Relaxed structures from a DFT study of an O vacancy holding one H in amorphous In-Ga-Sn-Zn oxide (In:Ga:Sn:Zn = 2:1:1:2)

They can include metastable forms and reference structures, such as a clean host or a free molecule. Learned potentials proposed many of the starting structures, and made any amorphous part.

A periodic cell (Ga10In20O85Sn10Zn20), relaxed in r2SCAN:
145
Lattice="12.2113 0 0 0 12.2113 0 0 0 12.2113" pbc="T T T"
O 0.696 10.857 0.076
O 4.636 8.252 0.16
Sn 6.027 9.712 0.202
Zn 10.261 2.405 0.277
Zn 8.192 0.258 0.505
In 5.874 6.45 0.515
O 4.902 2.237 0.566
Zn 6.805 3.077 0.787
Sn 1.413 0.455 0.852
O 7.74 10.703 0.995
In 10.845 10.768 1.028
O 5.106 11.325 1.089
O 8.354 2.023 1.395
In 9.005 5.384 1.522
Ga 2.637 6.716 1.539
O 9.041 7.602 1.547
O 11.965 8.893 1.511
Zn 1.535 9.721 1.476
O 11.318 3.133 1.708
Ga 0.019 4.752 1.655
O 6.858 4.836 1.738
O 6.495 8.474 1.833
O 1.93 2.043 1.968
O 4.363 6.252 1.997
O 12.083 0.09 2.341
O 1.647 5.39 2.318
O 2.289 11.349 2.319
O 10.931 5.827 2.374
O 2.62 8.418 2.396
In 3.892 2.29 2.499
Zn 4.159 11.215 2.77
In 10.709 7.916 2.865
In 7.537 10.08 2.915
O 9.844 10.243 2.958
In 4.961 7.847 3.183
In 12.146 2.19 3.287
Sn 8.505 2.147 3.422
O 8.947 4.114 3.527
O 6.512 2.516 3.584
O 7.91 0.036 3.7
O 4.492 0.682 3.694
O 4.049 3.969 3.661
O 5.083 9.822 3.728
In 6.074 4.634 3.795
O 10.244 1.376 4.078
Ga 1.968 8.486 4.14
O 0.154 4.15 4.207
In 1.114 11.737 4.167
In 2.214 4.824 4.318
O 6.383 6.688 4.272
O 0.17 8.235 4.309
O 9.638 6.996 4.43
Sn 9.8 11.621 4.458
O 1.298 1.557 4.712
O 2.967 6.99 4.653
In 10.503 5.016 4.805
O 7.685 9.289 4.802
Ga 7.964 7.485 4.908
Sn 5.991 1.085 4.99
O 2.313 10.179 4.957
O 11.58 11.199 5.281
Zn 4.805 10.094 5.556
O 7.829 1.713 5.846
O 6.165 4.338 5.928
O 5.966 11.537 6.011
O 2.55 3.879 6.227
In 12.035 8.143 6.33
O 9.034 11.27 6.287
O 4.903 1.831 6.521
O 11.368 6.126 6.503
O 9.365 4.429 6.562
Zn 3.289 7.349 6.552
Zn 7.48 10.108 6.574
Sn 1.468 2.197 6.663
O 7.898 7.216 6.728
O 1.447 0.089 6.805
Zn 7.666 3.488 6.752
Zn 4.443 3.741 6.902
Zn 6.428 6.03 6.855
O 3.808 9.226 6.916
Ga 2.427 10.62 6.935
Ga 8.591 0.613 7.202
O 12.157 3.38 7.167
O 4.535 6.139 7.213
O 1.477 7.084 7.343
In 11.682 11.49 7.447
O 0.895 9.699 7.483
Zn 0.567 5.228 7.596
O 10.512 8.558 7.604
Zn 5.336 0.361 7.717
O 10.312 1.081 7.658
In 9.623 6.574 7.733
In 10.27 3.198 8.121
O 3.734 11.503 8.153
O 6.73 9.758 8.274
O 7.22 0.335 8.441
O 1.967 2.218 8.666
O 8.113 3.076 8.673
Zn 4.638 9.741 8.809
O 4.564 4.066 8.886
O 6.807 5.995 8.93
Ga 1.55 8.137 8.866
O 10.403 10.98 9.107
Sn 4.711 6.06 9.223
Zn 7.098 8.058 9.244
O 9.895 5.124 9.286
Ga 10.495 9.153 9.431
O 0.669 11.893 9.41
In 2.654 0.466 9.503
O 0.414 5.047 9.595
O 9.112 7.869 9.614
O 5.076 7.984 9.575
O 2.7 6.653 9.709
O 2.607 9.418 9.739
Zn 7.144 1.822 9.784
Zn 7.077 10.99 9.792
O 4.647 1.49 10.017
O 10.945 2.523 10.037
O 0.073 8.549 9.987
In 7.968 4.757 10.207
In 11.095 0.42 10.32
In 0.811 2.977 10.319
Zn 1.027 10.315 10.469
O 5.246 10.747 10.685
Sn 4.531 3.417 10.796
Ga 10.941 5.136 10.88
Ga 1.735 5.563 10.94
Zn 3.482 8.169 10.931
O 6.614 3.341 11.047
O 2.588 3.854 11.128
O 7.391 9.118 11.064
O 7.002 0.46 11.202
O 4.793 5.429 11.225
O 2.926 0.237 11.638
O 10.297 9.512 11.553
Sn 4.97 0.332 11.704
O 0.38 1.424 11.665
O 7.727 6.311 11.742
O 10.653 6.763 11.666
Sn 8.976 7.969 11.742
O 9.524 4.203 11.917
O 0.247 4.739 12.005
Zn 12.082 7.988 11.958
O 1.819 7.089 12.133
O 10.1 0.339 12.186

A periodic cell (Ga10In20O85Sn10Zn20), relaxed in r2SCAN:
145
Lattice="12.2113 0 0 0 12.2113 0 0 0 12.2113" pbc="T T T"
O 0.755 10.896 0.036
Zn 10.263 2.444 0.185
O 3.597 9.404 0.409
Zn 8.268 0.215 0.479
In 5.918 6.4 0.532
O 4.904 2.246 0.589
Sn 1.456 0.493 0.816
Zn 6.767 3.093 0.793
In 10.899 10.86 0.963
O 5.558 11.348 1.048
O 8.33 2.058 1.339
Zn 1.857 9.784 1.337
In 8.991 5.43 1.51
O 8.85 10.983 1.502
Ga 12.172 4.766 1.65
Ga 2.504 6.704 1.607
O 8.978 7.878 1.649
O 6.236 8.46 1.578
O 11.948 9.045 1.59
O 11.272 3.151 1.686
O 6.853 4.847 1.774
O 1.897 2.118 1.929
O 4.299 6.404 1.859
O 12.098 0.118 2.291
O 1.608 5.31 2.341
O 10.894 5.921 2.337
O 2.38 11.485 2.298
In 3.846 2.277 2.532
O 2.384 8.31 2.49
In 7.908 9.526 2.601
Zn 4.311 11.254 2.558
In 10.781 7.995 3.001
In 4.901 7.823 3.236
Sn 8.552 2.182 3.325
In 12.139 2.189 3.255
O 9.002 4.141 3.479
O 4.637 0.681 3.611
O 4.019 4.003 3.646
O 9.79 9.836 3.65
O 6.597 2.622 3.716
O 4.596 9.737 3.68
O 7.848 0.236 3.842
In 6.034 4.622 3.876
O 10.243 1.366 4.036
In 1.085 11.759 4.104
O 0.121 4.13 4.213
O 6.353 6.64 4.235
Ga 1.969 8.495 4.229
In 2.178 4.819 4.351
O 0.197 8.083 4.417
O 9.541 6.956 4.479
Sn 9.679 11.614 4.508
O 1.369 1.601 4.664
O 3.026 6.979 4.75
O 7.257 9.177 4.664
In 10.489 5.017 4.772
Sn 6.117 1.039 4.963
Ga 7.879 7.478 4.985
O 2.143 10.201 5
O 11.526 11.37 5.286
Zn 4.702 10.158 5.459
O 5.901 11.518 6.029
O 7.782 1.707 6.085
O 6.042 4.442 6.1
O 2.522 3.936 6.294
O 8.913 11.197 6.341
In 12.077 8.096 6.41
O 4.917 1.809 6.469
O 11.454 6.041 6.452
Zn 7.288 10.112 6.472
Sn 1.468 2.177 6.64
O 9.317 4.452 6.578
Zn 3.356 7.39 6.619
O 1.389 0.115 6.77
Zn 7.588 3.494 6.815
O 7.867 7.22 6.841
O 3.749 9.345 6.903
Ga 2.364 10.677 6.933
Zn 4.404 3.603 7.025
Zn 6.343 6.026 7.088
O 12.148 3.321 7.212
Ga 8.558 0.531 7.311
O 1.546 7.048 7.385
In 11.676 11.484 7.411
O 0.863 9.691 7.506
Zn 0.654 5.166 7.565
In 9.697 6.433 7.62
Zn 5.327 0.387 7.724
O 4.793 6.969 7.734
O 10.555 8.372 7.72
O 10.268 1.045 7.771
In 10.235 3.181 8.128
O 3.669 11.618 8.127
O 6.554 9.672 8.284
O 7.188 0.243 8.544
O 2.057 2.246 8.621
O 8.108 3.13 8.737
Zn 7.337 8.036 8.826
Zn 4.547 9.878 8.766
O 4.582 4.277 8.896
Ga 1.603 8.12 8.88
O 10.456 10.933 9.059
O 6.815 6.123 9.154
O 9.899 5.184 9.304
O 0.725 11.877 9.365
Ga 10.567 9.133 9.488
In 2.668 0.513 9.579
O 0.435 5.114 9.577
Sn 4.775 6.23 9.582
O 9.035 8.023 9.72
O 2.733 9.385 9.653
Zn 7.189 1.817 9.819
O 2.76 6.693 9.822
Zn 7.117 10.913 9.88
O 4.708 1.522 9.997
O 10.965 2.577 10.024
O 0.174 8.543 10.037
In 11.145 0.447 10.217
In 0.812 3.018 10.211
In 8.019 4.774 10.298
Zn 1.115 10.322 10.443
O 5.178 10.839 10.54
Sn 4.519 3.402 10.756
Ga 10.939 5.246 10.9
O 6.618 3.362 11.046
Ga 1.716 5.551 10.964
O 5.171 7.811 10.991
O 2.568 3.846 11.072
Zn 3.149 8.206 11.222
O 7.062 0.487 11.251
O 4.76 5.29 11.404
O 7.443 9.562 11.412
O 0.536 1.418 11.523
O 10.393 9.527 11.493
O 3.043 0.271 11.683
Sn 5.07 0.379 11.732
O 10.582 6.84 11.749
Sn 8.918 8.135 11.773
O 9.53 4.251 11.901
O 7.827 6.366 11.889
O 10.164 0.48 12.032
O 0.21 4.771 12
Zn 12.006 8.096 12.067
O 1.724 7.051 12.177
Sn 5.54 9.564 12.157

A periodic cell (Ga10HIn20O84Sn10Zn20, charge +1), relaxed in r2SCAN:
145
Lattice="12.2113 0 0 0 12.2113 0 0 0 12.2113" pbc="T T T"
O 0.813 10.892 0.038
Zn 10.21 2.471 0.086
O 1.837 6.983 0.071
Zn 8.343 0.187 0.455
In 5.894 6.389 0.537
O 5.027 2.22 0.556
O 3.67 9.377 0.551
Zn 6.841 3.136 0.715
Sn 1.529 0.478 0.864
In 10.976 10.887 0.878
O 5.62 11.329 1.072
O 8.345 2.041 1.292
Zn 1.816 9.696 1.362
O 11.329 3.082 1.535
In 9.017 5.476 1.479
O 9.06 7.879 1.611
O 6.353 8.506 1.557
O 11.933 9.062 1.557
Ga 12.189 4.718 1.67
O 6.868 4.852 1.749
O 9.029 11.134 1.675
Ga 2.581 6.604 1.762
O 2.052 2.062 1.989
O 4.409 6.479 2.051
O 12.125 0.149 2.276
O 10.931 5.923 2.315
O 1.666 5.145 2.371
O 2.332 11.393 2.359
In 4.068 2.107 2.452
O 2.177 8.187 2.538
In 8.033 9.534 2.5
Zn 4.267 11.097 2.483
In 10.911 7.999 3.046
In 11.895 2.084 3.207
Sn 8.445 2.148 3.285
In 5.302 7.947 3.295
O 8.962 4.096 3.441
O 4.624 0.49 3.643
O 6.487 2.555 3.637
O 4.045 3.836 3.588
O 4.191 9.548 3.741
O 7.755 0.194 3.835
In 6.008 4.586 3.834
O 9.723 9.702 3.788
O 10.112 1.326 4.018
O 12.138 4.017 4.049
In 2.04 3.96 4.145
Ga 2.172 8.793 4.231
In 1.115 11.895 4.169
O 6.454 6.547 4.305
O 0.335 8.385 4.446
Sn 9.604 11.566 4.446
O 9.598 6.955 4.453
O 7.091 9.104 4.489
O 1.327 1.798 4.663
In 10.426 4.986 4.76
Sn 6.078 0.993 4.982
H 3.009 7.49 5.022
Ga 7.958 7.518 4.953
O 2.257 10.464 5.132
O 11.477 11.453 5.208
Zn 4.416 10.394 5.416
O 7.751 1.719 6.042
O 6.02 4.428 6.069
O 5.803 11.492 6.058
O 2.501 3.854 6.253
O 8.83 11.184 6.295
O 11.486 6.054 6.377
In 12.135 8.111 6.394
Zn 7.171 10.116 6.441
O 4.879 1.797 6.459
O 9.297 4.477 6.565
O 1.268 0.186 6.728
Zn 3.315 7.607 6.653
Sn 1.418 2.188 6.766
Zn 7.57 3.505 6.798
O 7.881 7.271 6.802
Zn 4.39 3.613 6.986
Zn 6.323 6.074 6.971
O 3.718 9.48 7.024
Ga 2.294 10.797 7.115
O 12.104 3.374 7.231
Ga 8.51 0.531 7.273
In 11.574 11.445 7.335
O 1.564 7.077 7.418
O 0.799 9.753 7.499
Zn 0.632 5.209 7.57
In 9.721 6.438 7.571
O 4.742 6.936 7.655
O 10.591 8.347 7.707
Zn 5.221 0.445 7.8
O 10.216 1.046 7.783
In 10.214 3.191 8.15
O 6.548 9.682 8.288
O 3.546 11.728 8.277
O 7.139 0.272 8.514
O 2 2.267 8.714
O 8.113 3.151 8.71
Zn 7.354 8.046 8.765
Zn 4.512 9.957 8.822
O 4.567 4.287 8.866
Ga 1.629 8.034 8.983
O 10.382 10.911 9.006
O 6.802 6.147 9.089
O 9.915 5.195 9.272
O 0.681 11.816 9.311
Sn 4.782 6.245 9.539
Ga 10.568 9.122 9.459
O 0.454 5.168 9.598
O 9.031 8.021 9.698
O 2.717 9.354 9.738
In 2.533 0.574 9.809
Zn 7.23 1.822 9.799
Zn 7.159 10.911 9.842
O 2.782 6.683 9.86
O 4.689 1.512 10.021
In 11.131 0.432 10.12
O 10.96 2.568 10.073
O 0.166 8.502 10.063
In 0.785 3.087 10.293
In 8.015 4.826 10.26
Zn 1.078 10.298 10.429
O 5.218 10.834 10.541
Sn 4.535 3.41 10.712
Ga 10.96 5.274 10.87
O 6.636 3.375 10.983
Ga 1.764 5.549 11.033
O 5.177 7.815 11.02
O 2.599 3.847 11.115
O 7.141 0.462 11.222
Zn 3.167 8.204 11.331
O 0.798 1.314 11.383
O 4.784 5.297 11.375
O 10.396 9.544 11.46
O 7.501 9.62 11.458
Sn 5.158 0.373 11.728
O 10.585 6.844 11.732
Sn 8.931 8.134 11.74
O 3.158 0.182 11.822
O 9.509 4.292 11.864
O 7.804 6.395 11.871
O 10.233 0.479 11.971
O 0.217 4.768 11.997
Zn 12.009 8.075 12.076
Sn 5.577 9.567 12.142

A periodic cell (Ga10HIn20O84Sn10Zn20, charge +1), relaxed in HSE06:
145
Lattice="12.2113 0 0 0 12.2113 0 0 0 12.2113" pbc="T T T"
O 0.798 10.897 0.044
Zn 10.223 2.47 0.116
O 1.875 6.959 0.09
Zn 8.337 0.193 0.44
O 5.032 2.216 0.542
In 5.902 6.383 0.54
O 3.674 9.38 0.552
Zn 6.848 3.144 0.71
Sn 1.524 0.481 0.862
In 10.965 10.887 0.892
O 5.596 11.332 1.051
O 8.344 2.042 1.296
Zn 1.82 9.703 1.37
In 9.029 5.487 1.467
O 11.345 3.092 1.555
O 9.055 7.871 1.596
O 6.357 8.518 1.557
O 11.918 9.069 1.569
O 9.004 11.099 1.626
Ga 12.193 4.728 1.684
O 6.885 4.861 1.753
Ga 2.588 6.609 1.789
O 2.073 2.049 1.981
O 4.419 6.499 2.049
O 12.13 0.164 2.278
O 10.934 5.941 2.298
O 2.328 11.404 2.349
In 4.073 2.11 2.425
O 1.668 5.151 2.393
In 8.052 9.516 2.496
Zn 4.265 11.098 2.489
O 2.164 8.191 2.555
In 10.914 8.002 3.058
In 11.878 2.093 3.222
Sn 8.453 2.16 3.279
In 5.314 7.958 3.286
O 9.002 4.087 3.43
O 4.659 0.514 3.606
O 4.048 3.831 3.557
O 6.516 2.577 3.652
O 4.201 9.543 3.742
O 7.772 0.209 3.827
In 5.99 4.587 3.836
O 9.741 9.736 3.759
O 10.104 1.322 3.997
In 2.044 3.93 4.129
O 12.142 4.023 4.062
In 1.096 11.9 4.145
Ga 2.144 8.795 4.246
O 6.432 6.541 4.302
O 9.59 6.945 4.434
O 0.315 8.379 4.475
O 7.117 9.08 4.472
Sn 9.603 11.577 4.453
O 1.298 1.788 4.657
In 10.431 4.987 4.767
Ga 7.949 7.485 4.949
Sn 6.094 0.995 4.956
H 2.985 7.506 5.036
O 2.241 10.486 5.112
O 11.47 11.484 5.202
Zn 4.391 10.396 5.415
O 7.746 1.713 6.029
O 5.808 11.486 6.012
O 6.028 4.434 6.073
O 2.528 3.805 6.215
O 8.824 11.184 6.283
O 4.907 1.786 6.431
O 11.47 6.079 6.384
In 12.125 8.136 6.426
Zn 7.17 10.117 6.427
O 9.318 4.468 6.565
Zn 3.295 7.612 6.688
O 1.261 0.22 6.752
Sn 1.409 2.204 6.761
Zn 7.587 3.499 6.784
O 7.884 7.243 6.797
Zn 4.407 3.592 6.983
Zn 6.302 6.076 6.992
O 3.681 9.491 7.013
Ga 2.264 10.81 7.109
O 12.111 3.388 7.232
Ga 8.507 0.535 7.256
In 11.566 11.496 7.328
O 1.538 7.096 7.451
O 0.745 9.814 7.462
Zn 0.581 5.229 7.601
In 9.719 6.429 7.573
Zn 5.238 0.412 7.745
O 10.215 1.056 7.707
O 4.726 6.939 7.693
O 10.582 8.334 7.731
In 10.218 3.17 8.144
O 6.532 9.675 8.274
O 3.555 11.724 8.256
O 7.142 0.267 8.498
O 1.992 2.274 8.71
O 8.127 3.146 8.707
Zn 7.352 8.044 8.765
Zn 4.491 9.941 8.816
O 4.578 4.279 8.881
O 10.443 10.945 9.033
O 6.798 6.143 9.103
Ga 1.633 7.958 9.056
O 9.912 5.196 9.273
O 0.746 11.828 9.347
Ga 10.568 9.143 9.462
O 0.447 5.165 9.627
Sn 4.788 6.225 9.559
O 9.02 8.057 9.704
O 2.723 9.303 9.743
In 2.576 0.592 9.775
Zn 7.22 1.818 9.787
Zn 7.128 10.909 9.836
O 2.787 6.63 9.881
O 4.691 1.522 10.03
O 10.989 2.538 10.033
O 0.168 8.506 10.076
In 11.213 0.423 10.187
In 0.794 3.08 10.291
In 8.024 4.818 10.255
Zn 1.114 10.29 10.432
O 5.199 10.826 10.547
Sn 4.545 3.406 10.722
Ga 10.965 5.275 10.872
O 6.644 3.379 10.976
O 5.176 7.795 11.041
O 2.609 3.826 11.115
Ga 1.772 5.519 11.079
O 7.118 0.455 11.213
O 0.756 1.343 11.428
O 4.795 5.282 11.387
Zn 3.186 8.174 11.357
O 7.476 9.598 11.446
O 10.387 9.538 11.469
Sn 5.143 0.367 11.721
O 10.567 6.843 11.717
Sn 8.915 8.135 11.734
O 3.141 0.21 11.795
O 9.521 4.29 11.861
O 7.805 6.39 11.868
O 10.236 0.48 11.985
O 0.217 4.772 12.013
Zn 11.952 8.108 12.077
Sn 5.572 9.568 12.146

A periodic cell (Ga10In20O85Sn10Zn20), relaxed in HSE06:
145
Lattice="12.2113 0 0 0 12.2113 0 0 0 12.2113" pbc="T T T"
O 0.763 10.898 0.041
Zn 10.289 2.444 0.203
O 3.624 9.382 0.432
Zn 8.275 0.219 0.469
In 5.927 6.394 0.526
O 4.908 2.248 0.58
Sn 1.459 0.494 0.82
Zn 6.777 3.1 0.783
In 10.903 10.863 0.953
O 5.543 11.349 1.033
O 8.334 2.059 1.341
Zn 1.879 9.798 1.337
In 9.008 5.435 1.501
O 8.868 10.991 1.502
Ga 2.519 6.718 1.632
O 8.993 7.88 1.633
O 6.272 8.482 1.573
O 11.909 9.057 1.589
O 11.302 3.156 1.694
Ga 12.187 4.775 1.661
O 6.869 4.857 1.774
O 1.915 2.096 1.943
O 4.323 6.463 1.868
O 12.105 0.118 2.285
O 1.629 5.307 2.342
O 10.904 5.941 2.309
O 2.381 11.496 2.296
In 3.855 2.28 2.515
O 2.301 8.309 2.492
In 7.953 9.521 2.582
Zn 4.316 11.255 2.56
In 10.792 8.002 3.013
In 5.002 7.851 3.225
Sn 8.564 2.189 3.313
In 12.14 2.193 3.261
O 9.047 4.13 3.459
O 4.675 0.702 3.581
O 4.024 4.008 3.616
O 6.631 2.64 3.737
O 4.516 9.707 3.678
O 9.785 9.846 3.666
O 7.858 0.255 3.842
In 6.022 4.614 3.877
O 10.241 1.36 4.011
In 1.058 11.753 4.088
O 0.128 4.143 4.207
O 6.361 6.615 4.239
Ga 1.963 8.503 4.238
In 2.186 4.822 4.349
O 9.543 6.938 4.456
O 0.178 8.141 4.451
Sn 9.677 11.626 4.507
O 7.243 9.14 4.616
O 1.318 1.574 4.683
In 10.495 5.01 4.776
O 2.96 6.962 4.779
Sn 6.135 1.041 4.948
Ga 7.89 7.46 4.974
O 2.131 10.227 5.005
O 11.513 11.397 5.289
Zn 4.617 10.191 5.445
O 5.882 11.506 5.98
O 7.777 1.694 6.086
O 6.049 4.444 6.105
O 2.546 3.879 6.252
O 8.887 11.195 6.318
O 4.944 1.797 6.449
O 11.444 6.055 6.445
In 12.076 8.109 6.438
Zn 7.264 10.108 6.429
Sn 1.453 2.182 6.641
O 9.336 4.437 6.576
Zn 3.33 7.391 6.635
O 1.377 0.141 6.811
Zn 7.6 3.484 6.807
O 7.875 7.199 6.827
O 3.707 9.349 6.903
Zn 4.416 3.584 7.02
Ga 2.325 10.683 6.95
Zn 6.325 6.035 7.091
O 12.147 3.33 7.205
Ga 8.55 0.52 7.302
O 1.52 7.057 7.421
In 11.671 11.508 7.408
O 0.821 9.724 7.505
Zn 0.602 5.179 7.596
In 9.697 6.417 7.613
Zn 5.33 0.36 7.685
O 10.257 1.042 7.734
O 10.555 8.341 7.747
O 4.771 6.959 7.752
In 10.236 3.159 8.122
O 3.662 11.616 8.129
O 6.537 9.664 8.263
O 7.181 0.237 8.535
O 2.043 2.251 8.624
O 8.121 3.126 8.739
Zn 7.335 8.035 8.818
Zn 4.529 9.868 8.757
O 4.585 4.271 8.91
Ga 1.607 8.068 8.94
O 10.491 10.945 9.065
O 6.809 6.118 9.158
O 9.896 5.185 9.301
O 0.751 11.894 9.397
Ga 10.566 9.141 9.493
In 2.681 0.529 9.567
O 0.429 5.106 9.604
Sn 4.778 6.215 9.592
O 9.019 8.053 9.728
O 2.732 9.354 9.665
Zn 7.18 1.814 9.812
O 2.763 6.664 9.839
Zn 7.093 10.906 9.868
O 4.703 1.532 10.012
O 10.996 2.553 9.99
O 0.175 8.545 10.054
In 11.178 0.443 10.239
In 0.822 3.012 10.22
In 8.026 4.773 10.292
Zn 1.122 10.32 10.438
O 5.169 10.833 10.548
Sn 4.525 3.402 10.764
Ga 10.944 5.249 10.898
O 6.621 3.373 11.038
Ga 1.72 5.535 10.995
O 5.178 7.796 11.001
O 2.577 3.839 11.074
Zn 3.169 8.187 11.242
O 7.045 0.488 11.252
O 4.765 5.284 11.411
O 7.436 9.558 11.416
O 10.381 9.531 11.489
O 0.527 1.44 11.557
O 3.04 0.284 11.674
Sn 5.063 0.378 11.728
O 10.575 6.846 11.724
Sn 8.916 8.137 11.767
O 9.54 4.252 11.896
O 7.832 6.367 11.89
O 10.172 0.481 12.025
O 0.21 4.78 12.012
Zn 11.989 8.099 12.079
O 1.749 7.039 12.19
Sn 5.548 9.567 12.157

A periodic cell (Ga10HIn20O84Sn10Zn20, net moment 1 μB), relaxed in r2SCAN:
145
Lattice="12.2113 0 0 0 12.2113 0 0 0 12.2113" pbc="T T T"
O 1.738 7.03 0.045
O 0.71 10.864 0.11
Zn 10.226 2.446 0.231
Zn 8.262 0.246 0.485
O 3.631 9.18 0.46
O 4.922 2.259 0.629
In 5.96 6.275 0.588
Zn 6.794 3.053 0.812
Sn 1.448 0.425 0.877
O 5.518 11.298 0.998
O 8.643 10.755 1.125
In 10.841 10.794 1.104
O 8.347 2.041 1.389
O 6.248 8.376 1.361
Zn 1.854 9.654 1.407
In 9.044 5.395 1.553
O 12.094 8.936 1.581
O 11.263 3.139 1.712
Ga 12.188 4.736 1.667
Ga 2.525 6.633 1.681
O 8.975 7.854 1.679
O 6.909 4.808 1.797
O 4.327 6.313 1.899
O 1.908 2.032 2.006
O 10.941 5.926 2.311
O 2.379 11.361 2.321
O 12.101 0.093 2.356
O 1.626 5.222 2.365
In 3.873 2.264 2.534
In 7.907 9.58 2.571
Zn 4.32 11.254 2.561
O 2.61 8.203 2.739
In 4.934 7.946 3.022
In 10.846 7.977 2.973
O 10.022 10.094 3.247
In 12.106 2.176 3.289
Sn 8.548 2.186 3.392
O 9.02 4.145 3.518
O 4.637 0.661 3.611
O 6.586 2.613 3.705
O 4.025 3.963 3.656
O 4.985 9.828 3.66
O 7.883 0.186 3.787
In 6.012 4.642 3.888
O 10.246 1.362 4.086
O 6.356 6.715 4.109
In 1.08 11.793 4.152
O 0.055 4.109 4.253
In 2.128 4.613 4.416
O 9.629 6.979 4.431
O 0.245 8.288 4.425
Ga 2.048 8.632 4.435
Sn 9.72 11.61 4.523
O 7.592 9.235 4.603
O 1.286 1.611 4.747
Sn 6.133 0.997 4.945
In 10.458 5.005 4.887
Ga 7.929 7.455 4.88
H 2.706 6.324 5.029
O 2.36 10.417 5.046
O 11.541 11.299 5.343
Zn 4.6 10.159 5.457
O 7.836 1.721 5.993
O 5.911 11.466 6.002
O 6.057 4.478 6.065
O 2.583 3.741 6.325
O 8.921 11.202 6.333
Zn 3.182 7.427 6.428
In 11.993 8.139 6.395
O 5.019 1.796 6.479
O 11.328 6.125 6.541
Zn 7.318 10.05 6.478
O 9.28 4.464 6.626
O 7.857 7.253 6.709
Sn 1.399 2.173 6.754
Zn 7.57 3.496 6.788
O 1.342 0.141 6.878
Zn 4.449 3.592 6.997
Zn 6.342 6.136 7.008
O 3.731 9.323 6.974
Ga 2.377 10.732 7.024
O 12.114 3.407 7.244
Ga 8.565 0.561 7.27
O 1.454 7.069 7.386
O 4.581 6.736 7.468
O 0.86 9.711 7.495
In 11.634 11.498 7.476
Zn 5.322 0.315 7.684
O 10.265 1.087 7.729
Zn 0.518 5.255 7.658
In 9.57 6.584 7.738
O 10.487 8.524 7.691
In 10.203 3.208 8.174
O 3.666 11.621 8.183
O 6.576 9.699 8.267
O 7.186 0.308 8.502
O 1.954 2.236 8.749
O 8.044 3.165 8.739
Ga 1.526 8.209 8.831
Zn 4.545 9.771 8.84
O 4.551 4.273 8.891
O 6.745 6.188 9.075
O 10.388 10.988 9.133
O 9.855 5.193 9.322
Zn 7.124 8.166 9.306
Sn 4.669 6.271 9.405
O 0.684 11.861 9.429
Ga 10.513 9.171 9.5
In 2.64 0.504 9.641
O 0.37 5.122 9.639
O 9.056 7.956 9.708
O 2.618 9.45 9.687
Zn 7.117 1.865 9.803
O 2.664 6.721 9.8
Zn 7.093 11.001 9.802
O 0.1 8.535 10.023
O 4.669 1.589 10.058
O 10.928 2.557 10.081
In 11.148 0.436 10.336
In 0.778 3.033 10.344
In 7.949 4.827 10.255
O 5.063 8.119 10.35
Zn 1.034 10.315 10.523
O 5.162 10.918 10.523
Sn 4.505 3.497 10.768
Ga 10.895 5.224 10.924
Ga 1.681 5.583 10.99
O 6.572 3.441 11.088
O 2.572 3.909 11.146
Zn 3.097 8.188 11.149
O 7.053 0.539 11.239
O 7.366 9.401 11.163
O 4.747 5.48 11.319
O 10.397 9.5 11.541
O 0.539 1.402 11.603
O 3.036 0.227 11.737
Sn 5.061 0.422 11.747
O 7.784 6.391 11.824
O 10.561 6.811 11.79
Sn 8.927 8.124 11.807
O 9.484 4.247 11.928
O 0.188 4.734 12.018
Zn 12.001 8.063 12.034
Sn 5.512 9.563 12.038
O 10.184 0.46 12.161
